DFT results

r²SCAN gives Ti3Fe in C2/m a D(E) averaged from about 0.4 eV below to about 0.4 eV above E_F of 0.903 states/eV per atom. r2SCAN+SOC gives Cd on the In site (Cd_In) in Ca₂Au₃InAl₄ in P4̄m2 (1 out of 4) a D(E) averaged from about 0.4 eV below to about 0.4 eV above E_F of 0.391 states/eV per atom. r²SCAN gives a neutral N vacancy (site 1 of 4) in Al3N2As in P3m1 (48-atom cell) a D(E) averaged from about 0.4 eV below to about 0.4 eV above E_F of 0.126 states/eV per atom. PBEsol predicts that Y₅Ir₂Ga in Fmmm has a D(E) averaged from about 0.4 eV below to about 0.4 eV above E_F of 0.928 states/eV per atom. LDA predicts that a neutral Y vacancy in YCuSi in P4/nmm (24-atom cell) has a D(E) averaged from about 0.4 eV below to about 0.4 eV above E_F of 0.442 states/eV per atom. PBEsol gives Y₃Cu₂Pd₂Ga₄ in Cm a D(E) averaged from about 0.4 eV below to about 0.4 eV above E_F of 0.591 states/eV per atom and an alloy formation enthalpy from the Immm parent compounds Y₃Pd₄Ga₄ and Y₃Cu₄Ga₄ of -0.882 meV/atom. PBEsol gives Hf₆Zr₂C₄N in C2/m (remark: doubtful: the average over energy may be far from the value at the Fermi level itself, and can even change the other way) a D(E) averaged from about 0.4 eV below to about 0.4 eV above E_F of 0.355 states/eV per atom. SG4 gives Ag₂TeSeS in Cm a D(E) averaged from about 0.4 eV below to about 0.4 eV above E_F of 0.380 states/eV per atom and an alloy formation enthalpy from the C2/m parent compounds Ag₂Te₂S and Ag₂Se₂S of -1.052 meV/atom. OFR2 gives In₂GeO in Fdd2 (remark: doubtful: the average over energy may be far from the value at the Fermi level itself, and can even change the other way) a D(E) averaged from about 0.4 eV below to about 0.4 eV above E_F of 0.143 states/eV per atom. r²SCAN predicts that NpOSe in P4/nmm (remark: doubtful) has a D(E) averaged from about 0.4 eV below to about 0.4 eV above E_F of 0.811 states/eV per atom and a degree of spin polarisation around E_F of 94.73 %. r²SCAN gives La2Pd4P3 in C2 a D(E) averaged from about 0.4 eV below to about 0.4 eV above E_F of 0.233 states/eV per atom. OFR2 predicts that ordered SrIn₀.₅Ga₁.₅Ag₂ in P4̄m2 has a D(E) averaged from about 0.4 eV below to about 0.4 eV above E_F of 0.504 states/eV per atom.